BaRu(AsO4)2 in P-3
functional: DFT-r2SCAN
valence band edge splitting ΔEv between spin channels: 0.59 eV
energy separation between the spin-up and spin-down conduction band minima: 1.99 eV

Rb3WF8 in Cmc21
functional: r2SCAN+U
valence band edge splitting ΔEv between spin channels: 1.18 eV
energy separation between the spin-up and spin-down conduction band minima: 0.59 eV

triclinic Tc(HF₂)F₄ in P1̄
functional: r2SCAN+rVV10
valence band edge splitting ΔEv between spin channels: 2.53 eV
energy separation between the spin-up and spin-down conduction band minima: 0.85 eV

CaAg2GaF8 in P2/m
functional: DFT-r2SCAN
valence band edge splitting ΔEv between spin channels: 0.30 eV
energy separation between the spin-up and spin-down conduction band minima: 2.79 eV

triclinic WSe₆ICl₆ in P1̄
functional: r2SCAN+U+rVV10
valence band edge splitting ΔEv between spin channels: 0.06 eV
energy separation between the spin-up and spin-down conduction band minima: 0.30 eV

monoclinic KEuGe₂O₆ in C2/c
functional: DFT-r2SCAN
valence band edge splitting ΔEv between spin channels: 0.64 eV
energy separation between the spin-up and spin-down conduction band minima: 3.37 eV

trigonal RbNiRhF₆ in P312
functional: r2SCAN+U
valence band edge splitting ΔEv between spin channels: 0.01 eV
energy separation between the spin-up and spin-down conduction band minima: 0.00 eV

monoclinic Rb₃Np₂PuS₆ in C2/m
functional: r2SCAN+rVV10
valence band edge splitting ΔEv between spin channels: 2.11 eV
energy separation between the spin-up and spin-down conduction band minima: 0.59 eV

tetragonal Sr₄ScV₃O₁₂ in I4/mmm
functional: r2SCAN+U
valence band edge splitting ΔEv between spin channels: 1.14 eV
energy separation between the spin-up and spin-down conduction band minima: 0.40 eV

orthorhombic Rb₃Eu(BO₃)₂ in Pnnm
functional: DFT-r2SCAN
valence band edge splitting ΔEv between spin channels: 0.17 eV
energy separation between the spin-up and spin-down conduction band minima: 3.28 eV

monoclinic K₃CeBi₂Se₆ in C2/m
functional: r2SCAN+rVV10
valence band edge splitting ΔEv between spin channels: 1.41 eV
energy separation between the spin-up and spin-down conduction band minima: 0.01 eV

K3RuCl6 in P21/c
functional: r2SCAN+rVV10
valence band edge splitting ΔEv between spin channels: 0.37 eV
energy separation between the spin-up and spin-down conduction band minima: 1.26 eV

triclinic PdAm(IO₃)₄ in P1
functional: DFT-r2SCAN
valence band edge splitting ΔEv between spin channels: 1.06 eV
energy separation between the spin-up and spin-down conduction band minima: 1.03 eV

triclinic C₂₆H₂₄Br₂CoN₄O₈ in P1̄
functional: r2SCAN+rVV10
valence band edge splitting ΔEv between spin channels: 0.21 eV
energy separation between the spin-up and spin-down conduction band minima: 0.01 eV

Ba4CaCu2V4F28 in C2
functional: r2SCAN+U
valence band edge splitting ΔEv between spin channels: 1.48 eV
energy separation between the spin-up and spin-down conduction band minima: 0.74 eV

monoclinic KV₅S₈ in Cm
functional: DFT-r2SCAN
valence band edge splitting ΔEv between spin channels: 0.10 eV
energy separation between the spin-up and spin-down conduction band minima: 0.23 eV

monoclinic K₂UTiSe₄ in P2/m
functional: r2SCAN+rVV10
valence band edge splitting ΔEv between spin channels: 1.59 eV
energy separation between the spin-up and spin-down conduction band minima: 0.48 eV

trigonal KBiVCl₆ in P3̄1c
functional: r2SCAN+U+rVV10
valence band edge splitting ΔEv between spin channels: 1.96 eV
energy separation between the spin-up and spin-down conduction band minima: 0.04 eV

cubic K₂FePuO₆ in Fm3̄m
functional: r2SCAN+U
valence band edge splitting ΔEv between spin channels: 0.09 eV
energy separation between the spin-up and spin-down conduction band minima: 0.14 eV

monoclinic EuBS₃O₁₂ in C2/c
functional: DFT-r2SCAN
valence band edge splitting ΔEv between spin channels: 0.08 eV
energy separation between the spin-up and spin-down conduction band minima: 3.97 eV

C12H36Cl3CrO6S6 in R-3
functional: r2SCAN+rVV10
valence band edge splitting ΔEv between spin channels: 0.17 eV
energy separation between the spin-up and spin-down conduction band minima: 0.26 eV

monoclinic Fe₅(PO₄)₂(P₂O₇)₂ in P2₁
functional: r2SCAN+U
valence band edge splitting ΔEv between spin channels: 1.14 eV
energy separation between the spin-up and spin-down conduction band minima: 0.26 eV

rhombohedral MgReF₆ in R3̄
functional: DFT-r2SCAN
valence band edge splitting ΔEv between spin channels: 3.87 eV
energy separation between the spin-up and spin-down conduction band minima: 1.62 eV

Rb2CuPu3O12 in P-1
functional: r2SCAN+U
valence band edge splitting ΔEv between spin channels: 0.46 eV
energy separation between the spin-up and spin-down conduction band minima: 0.02 eV

NiRhF6 in Fm-3m
functional: r2SCAN+U
valence band edge splitting ΔEv between spin channels: 0.29 eV
energy separation between the spin-up and spin-down conduction band minima: 1.35 eV

α-gadolinium molybdate
functional: DFT-r2SCAN
valence band edge splitting ΔEv between spin channels: 0.02 eV
energy separation between the spin-up and spin-down conduction band minima: 0.05 eV

triclinic CaBi₇Ti₆O₂₄ in P1
functional: DFT-r2SCAN
valence band edge splitting ΔEv between spin channels: 0.44 eV
energy separation between the spin-up and spin-down conduction band minima: 2.22 eV

tetragonal K₃MnBrF₆ in P4/mbm
functional: r2SCAN+U
valence band edge splitting ΔEv between spin channels: 0.00 eV
energy separation between the spin-up and spin-down conduction band minima: 0.76 eV

monoclinic Fr₃NbF₇ in Cm
functional: DFT-r2SCAN
valence band edge splitting ΔEv between spin channels: 4.90 eV
energy separation between the spin-up and spin-down conduction band minima: 0.44 eV

trigonal K₂NpBr₆ in P3̄1m
functional: r2SCAN+rVV10
valence band edge splitting ΔEv between spin channels: 0.66 eV
energy separation between the spin-up and spin-down conduction band minima: 0.60 eV

Ca11Mn2N10 in Cm
functional: DFT-r2SCAN
valence band edge splitting ΔEv between spin channels: 0.30 eV
energy separation between the spin-up and spin-down conduction band minima: 0.59 eV

Co(IO3)2 in P21
functional: DFT-r2SCAN
valence band edge splitting ΔEv between spin channels: 0.73 eV
energy separation between the spin-up and spin-down conduction band minima: 0.50 eV